[DFT (PBE)] GeNi2Si (space group No. 26), biaxial ε∥ = -1%, (010) plane: a-axis length = 3.376 Å, b-axis length = 5.805 Å, unit-cell parameter c = 5.246 Å, density = 7.046 g/cm³, average nearest-neighbor distance ⟨dNN⟩ = 2.312 Å, minimum first-shell distance around Si = 2.284 Å
[DFT (PBE)] GeRuSe4 (space group No. 65), under an applied pressure of 2 GPa: a-axis length = 8.198 Å, b-axis length = 8.183 Å, unit-cell parameter c = 3.926 Å, density = 6.173 g/cm³, average nearest-neighbor distance ⟨dNN⟩ = 2.488 Å, minimum first-shell distance around Ru = 2.472 Å